DFT results

At the r2SCAN level, P on O's site in monoclinic HfO2 [P21/c] (on the O site with 4 Hf neighbours at a mean 2.20 Å, net spin 1 μB at charge +4 and 0 μB at charge +3) (remark: it has rearranged away from the named sites; one charge is never the lowest (negative U)) shows a ΔQ (+4/+3) of 2.42 amu^½ Å and a largest atom displacement on changing charge state, +4/+3 of 0.11 Å. According to transition-state theory on r2SCAN+rVV10, the etch step (*NH)(*O)2SiF + HF(g) + H2O(g) → (*O)2SiF2···*NH2 + H2O(g) (HF adding across the Si-N back bond, with H2O as the proton's relay; NH in place of one of the site's O neighbours) on SiO2(101) (α-cristobalite) with a surface hydroxyl density of 4.9 nm⁻² in the form of single silanols (1.63 nm² surface cell) (remark: this method missed its lab check on barriers) has a log10 of the surface reaction rate constant in s⁻¹ at 25 °C, from the adsorbed state of -3.1, a log10 of the surface reaction rate constant in s⁻¹ at 250 °C, from the adsorbed state of 3.1 and a log10 of the surface reaction rate constant in s⁻¹ at 600 °C, from the adsorbed state of 6.4. At the HISS level, a Si antisite on the C site in 4H-silicon carbide [P6_3mc] (at the k site of C, total magnetic moment 1 μ_B for q = +1 and 0 μ_B for q = 0) (remark: such values missed their lab check) shows an emission FWHM at 0 K for electron capture in charge state +1 of 0.46 eV. At the HSE06 level, Mg_i diffusion in zircon (ZrSiO4) (path: the lowest for long-range travel along one line, charge +2) (remark: not checked against measurements) shows a migration barrier E_m of 0.31 eV, a volume of migration, defined as +∂E_m/∂p of 1.5 Å³, a ∂E_m/∂ε_biax in the (001) plane, tensile strain positive of -54 meV/% and a strain derivative of the migration barrier for uniaxial stress along [100] (tensile strain positive) of -26 meV/%. According to r2SCAN+rVV10, Al-substituted polar orthorhombic ZrO2 with Al on 6.25% of cation sites and 1.56% of the O sites vacant to compensate it ((111) thin film, in-plane biaxial strain +1%, one Zr30Al2O63 quasirandom supercell, homogeneous ferroelectric switching along the polar/spacer layer-exchange path) (remark: this method missed its lab check; real films switch at far lower fields) has an E_c (intrinsic, max. path slope, forward) of 4.8 MV/cm and a backward-switching intrinsic E_c, from the steepest gradient of the energy–polarization path of 1.4 MV/cm. At the ωB97M-V//r2SCAN+rVV10 level, the reaction Ti(HCOO)* + HCOOH(g) → Ti(HCOO)2* + H* (on O) at a top Ti atom (originally bonded to 5 O) on clean TiO2(110) (rutile) (1.15 nm² surface cell) (remark: not checked against measurements; a state may be metastable; sensitive to the slab's thickness) shows a reaction energy ΔE for taking up the ligand of -0.78 eV. At the harmonic transition-state theory on RPBE//rev-vdW-DF2 level, the reaction Ta((CH3)3CN)* → Ta* + (CH3)3CN* on Al-terminated Al3Ta(110) (remark: the saddle has no imaginary mode on a rigid slab; a much lower path may exist; an earlier saddle may be higher) shows a log10 of the forward rate constant in s⁻¹ at 200 °C of -9.9, a log10 of the forward rate constant in s⁻¹ at 300 °C of -6.2, a log10 of the forward rate constant in s⁻¹ at 400 °C of -3.7 and a lg(k_rev/s⁻¹) at 300 °C, site-normalised, unit coverages of 3.2. According to r2SCAN+rVV10, HCl adsorbed on GaAs(100)-(2×2), ending in As dimers with one H each (associative (non-dissociative) adsorption at 0.78 nm⁻²) has a surface deformation energy of 0.01 eV, a molecular deformation energy on adsorption of 0.01 eV, an interaction energy of the deformed adsorbate and surface of -0.35 eV, a dispersion component of the adsorption energy from the nonlocal correlation functional of -0.13 eV, a ΔZPVE upon adsorption of 0.03 eV and a largest harmonic wavenumber of the adsorbed species of 2501 cm-1. At the r2SCAN+rVV10 level, Ga-doped tetragonal (P42/nmc) Hf0.5Zr0.5O2 with Ga on 12.5% of cation sites and compensating vacancies on 3.12% of O sites (on a (001) polar-phase template at +2% epitaxial strain, in its own energetically favored orientation, one Hf14Zr14Ga4O62 quasirandom configuration) (remark: the tetragonal cell is distorted, and is tetragonal only on average) shows a mean Born charge of gallium of 3.22 e, a mean Born charge of hafnium of 5.14 e, a mean Born charge of zirconium of 5.21 e and a mean Born charge of oxygen of -2.55 e. At the CCSD(T)//ωB97X-D3(BJ) level, dissociative electron attachment to gas-phase SiF3(NH2) producing SiF3⁻ and NH2 (remark: not checked against measurements) shows a thermochemical threshold at 0 K of 2.73 eV. According to harmonic transition-state theory on RPBE//rev-vdW-DF2, the reaction Ta(NH2)Cl2* → Ta(HCl)(NH)Cl* on N-terminated ε-TaN(10-11) has a log10 of the forward rate constant in s⁻¹ at 200 °C of -12.8, a log10 of the forward rate constant in s⁻¹ at 300 °C of -8.1, a log10 of the forward rate constant in s⁻¹ at 400 °C of -4.8 and a log10 k_b(300 °C) in s⁻¹, backward reaction of 1.9. According to detailed balance with unit sticking on r2SCAN+rVV10//rev-vdW-DF2, CO2 adsorbed on the Ru(0001) surface (remark: the same calculation in rev-vdW-DF2 missed its lab check on binding energies) has a lg(k_des/s⁻¹) at T = 200 °C of 8.4, a lg(k_des/s⁻¹) at T = 300 °C of 9.7 and a lg(k_des/s⁻¹) at T = 400 °C of 10.6. At the RPBE-D3//r2SCAN+rVV10 level, Si0.5Ge0.5(100) with OH on each dimer's Si and H on its Ge, on alternate sides of the row, with adsorbed MoO2Cl2 (coverage 0.82 per nm², reacted: split into MoOCl2 (on Ge and H) and O (on Ge and Si), 1 Mo-O bond opened) (remark: not checked against measurements; one random arrangement of the alloy; other products may be lower) shows an E_ads for reactive adsorption from the gas phase (negative if exothermic) of -0.63 eV. According to ωB97X-D3(BJ), gaseous Te(OH)(OMe)⁺ (doublet, cation of: hydroxo(methoxo)tellurium) has a distance from the Te centre to the nearest ligand O atom of 1.854 Å, a center-to-ligand d_max(Te–O) of 1.887 Å and an angle O-Te-O of 96 degrees. According to HSE06 on r2SCAN geometries, an O atom (bonded to 2 In and 1 Zn; 2.78 Å from the defect) at interstitial H (charge -1; as H on metal; nearest metals In at 1.8 Å, In at 1.9 Å, Zn at 2.2 Å, Zn at 2.9 Å and Zn at 3.2 Å) in amorphous 1:1:2 indium-gallium-zinc oxide (remark: such values missed their lab check; a learned potential made the glass; usually not the lowest form at this charge; includes a lasting rearrangement of the glass) has an oxygen-17 quadrupolar coupling C_Q of 5.01 MHz. According to PBEsol + transition-state theory with r2SCAN vibrations, TiSi2 [Fddd] (stoichiometric crystal, with a the shortest axis and c the longest) (remark: the same calculation in r2SCAN missed its lab check on diffusion in compounds; leaves out a mechanism that could be faster; a lower path may exist) has a local Arrhenius slope −k_B ∂ln D/∂(1/T) at 300 °C for net-transport, non-tracer D of Si along c of 2.83 eV, a log₁₀ of the c-axis Si diffusivity for net mass transport (not the tracer diffusivity) in cm²/s at 100 °C of -39.1, a log₁₀ of the c-axis Si diffusivity for net mass transport (not the tracer diffusivity) in cm²/s at 300 °C of -25.7 and a log₁₀ of the c-axis Si diffusivity for net mass transport (not the tracer diffusivity) in cm²/s at 400 °C of -22.0. At the r2SCAN level, an O atom (bonded to 1 Ga and 2 Zn; to 2 Ga and 2 Zn without the defect; 2.58 Å from the defect) at an O vacancy holding one H (charge +1; as H on metal; the missing O was bonded to 2 Ga and 2 Zn; nearest metals Ga at 1.9 Å, Zn at 2.0 Å, Zn at 2.3 Å, Ga at 2.4 Å and Ga at 3.2 Å) in amorphous Ga-Zn oxide (Ga:Zn = 5:1) (remark: such values missed their lab check; a learned potential made the glass) shows an oxygen-17 quadrupolar coupling C_Q of 5.32 MHz and a quadrupole asymmetry parameter η of 0.55. At the G₀W₀@r2SCAN + r2SCAN+rVV10 relaxation energies level, the W interstitial in hexagonal boron nitride (remark: a lower state may be missing; spin-orbit coupling matters here, and is left out; less sure for a partly filled d or f shell; the host's gap may be too narrow; not converged with the cell's size; not checked against measurements) shows a (0/+1) level relative to the valence band maximum of 3.13 eV. According to binary-encounter-Bethe (BEB) theory on Hartree-Fock orbitals with an ωB97M-V threshold, gaseous VOBr2 (name: dibromooxovanadium) (remark: not checked against measurements; its ionization threshold is unsure; Hartree-Fock's electronic state may differ from DFT's) has a 100 eV total electron ionisation (EI) cross-section of 11.1 Å², a 200 eV total electron ionisation (EI) cross-section of 8.81 Å², a 500 eV total electron ionisation (EI) cross-section of 5.20 Å² and a 1000 eV total electron ionisation (EI) cross-section of 3.17 Å². At the transition-state theory on r2SCAN+rVV10 level, the etch step (*Si)2(*SiF)SiF + ClF(g) → (*Si)(*SiF)SiF2 + *SiCl (ClF breaking the Si-Si back bond) on Si(100)-(2×1), with one F on each dimer atom (1.18 nm² cell) (remark: this method missed its lab check on barriers; a lower path may exist) shows a log10 of the rate of passage through the TS in s⁻¹ per free site from the gas-phase reactant at 1 Torr and 25 °C of 1.1, a log10 of the rate of passage through the TS in s⁻¹ per free site from the gas-phase reactant at 1 Torr and 250 °C of 1.9, a log10 of the rate of passage through the TS in s⁻¹ per free site from the gas-phase reactant at 1 Torr and 600 °C of 2.4, a log10 k (k in s⁻¹, reaction from the adsorbed state, 25 °C) of 6.4, a log10 k (k in s⁻¹, reaction from the adsorbed state, 250 °C) of 9.1 and a log10 k (k in s⁻¹, reaction from the adsorbed state, 600 °C) of 10.6. According to ωB97M-V//ωB97X-D3(BJ), gaseous Si(NCO) (name: (isocyanato)silicon) has a Si 3p component of the MO emptied upon vertical ionization of 85 %, a C 2p component of the MO emptied upon vertical ionization of 6 %, an O 2p component of the MO emptied upon vertical ionization of 5 % and a r.m.s. radius of the orbital that loses an electron on vertical ionisation of 1.9 Å. At the LAK on r2SCAN geometries level, an O atom (bonded to 1 In, 1 Ga and 1 Zn; 2.76 Å from the defect) at an O vacancy (charge 0; the missing O was bonded to 2 In, 1 Ga and 1 Zn; nearest metals Ga at 1.4 Å, Zn at 1.6 Å, In at 2.5 Å, In at 2.9 Å and Ga at 3.1 Å) in InGaZnO4 (amorphous, low density, 5.53 g/cm³) (remark: such values missed their lab check; a learned potential made the glass) shows an oxygen-17 quadrupolar coupling C_Q of 5.27 MHz. At the scalar-relativistic ωB97M-V level, a two-atom system of uncharged V and Hf in free space (unrestricted formalism, lowest electronic state obtained) (remark: unlike r2SCAN's) shows an excess of α over β electrons at an interatomic distance of 1.5 Å of 3. According to RPBE ΔSCF on r2SCAN+rVV10 geometries, an O atom (bonded to H and C, and to Rh of the surface) of intact adsorbed EtOH on bare Rh(111) surface (surface coverage 1.01 nm⁻²) (remark: not checked against measurements) has a core-level O 1s binding-energy shift (relative to O bonded to H and C in gaseous EtOH, after adding the adsorbate-free surface's work function) of -1.03 eV. At the r2SCAN level, an In atom (neighbours O at 2.02, 2.07, 2.09, 2.13 and 2.21 Å; nearest metal In at 3.08 Å; 5.3 Å from the defect) at an O vacancy (charge +1; the missing O was bonded to 2 In and 2 Ga; nearest metals Ga at 1.8 Å, Ga at 1.9 Å, In at 2.6 Å, In at 2.9 Å and Ga at 3.4 Å) in a-In-Ga-O (cation ratio In:Ga = 2:1) (remark: not checked against measurements; a learned potential made the glass; this method's Ga and In couplings were 30 to 70% too small in two measured radicals; the isotropic part lacks core polarization; this form is never the stable one in HSE06) shows a Fermi contact term for ¹¹⁵In of 60.6 MHz, a principal hyperfine parameter A_ii of ¹¹⁵In (smallest in magnitude) of 57.0 MHz, a principal value of A(¹¹⁵In) with the second-largest magnitude of 57.4 MHz and an A_max(¹¹⁵In) (hyperfine principal value of largest magnitude) of 67.4 MHz. According to PBEsol, interstitial C at the asymmetric 35.4° grain boundary (1 -4 1)/(-11 -4 5) (Σ27) in bcc Mo (site ranked 43 of 67 from the most stable by a learned potential, 0.79 solute atoms per nm²) (remark: not checked against measurements) has an impurity segregation energy from the most stable site in the molybdenum bulk (negative if the impurity is bound) of -0.64 eV. At the r2SCAN+rVV10 level, a C atom (in C4H11NSi; bonded to 3 H and N; C-N 1.51 Å) of reacted SiMe3(NMe2) (split into C4H11NSi (on N and Si), H (on N) and CH3 (on Si)) on pristine (0001) facet of β-phase Si3N4 (surface coverage 0.67 nm⁻²) (remark: the surface is metastable, as it has a lower form; other products may be lower) shows a min. C-H bond distance of 1.08 Å, a largest bonded C–H distance of 1.09 Å and a height relative to the topmost heavy atom of the surface before adsorption of 1.8 Å. According to optB88-vdW//rev-vdW-DF2, surface-bound SiH on the (111) facet of nickel (surface cell area 0.85 nm²) (remark: not checked against measurements) has a mean formation energy per adsorbate at 1.2 per nm², against SiH4(g) and H2(g) of -1.12 eV, a mean formation energy per adsorbate at 4.7 per nm², against SiH4(g) and H2(g) of -1.14 eV, a mean formation energy per adsorbate at 7.1 per nm², against SiH4(g) and H2(g) of -1.13 eV, a mean formation energy per adsorbate at 9.4 per nm², against SiH4(g) and H2(g) of -1.12 eV, a mean formation energy per adsorbate at 11.8 per nm², against SiH4(g) and H2(g) of -0.94 eV and a mean formation energy per adsorbate at 18.9 per nm², against SiH4(g) and H2(g) of 0.03 eV. At the PBE0-D3(BJ)//ωB97X-D3(BJ) level, gaseous Mo(CO)(CNMe) (name: carbonyl(methyl isocyanide)molybdenum) (remark: the singlet is spin-contaminated, so the true gap is probably about twice this; a ground state's spin is unsure) shows a singlet–triplet splitting ΔE_ST (singlet minus triplet, no ZPE) of 0.24 eV. At the r2SCAN+rVV10 level, w-AlN:Nd with Nd at 8.33% of cation sites (zero external stress, random alloy modelled by one Al44Nd4N48 SQS) shows a longitudinal sound velocity v_33^D of 9.76 km s⁻¹. At the ωB97M-V/SMD//B3LYP-D4 with no outer waters level, [AsO2(H3SiO4)(OH)]⁻(aq) (tetrahedral, singlet, ligand bound by 1 O, protonated at O ×3; ligand, in any protonation state: silicate) shows an intrinsic atomic orbital (IAO) charge of the As atom of 2.13 e, an intrinsic atomic orbital (IAO) charge of the H3SiO4 ligand of -0.57 e, a sum of IAO atomic charges over the OH ligand of -0.43 e, an average IAO charge per oxo ligand of -1.06 e and an IAO charge on the most positive H of 0.427 e. According to HSEsol, a defect pair of a F dopant on an O site and a missing Al atom in α-aluminium oxide [R-3c] (lowest-energy structure taken separately for each charge) (remark: the supercell may bias an open shell's anisotropy; not checked against measurements) has a lowest principal value of the elastic dipole tensor for q = -1, E_F = E_VBM (positive = expansive) of 2.3 eV, a middle eigenvalue of the elastic dipole tensor, charge state -1, E_F at the valence band maximum (positive for lattice expansion) of 7.0 eV and a largest principal value of the elastic dipole tensor in charge state -1 with the Fermi level at the VBM (positive for lattice expansion) of 8.2 eV.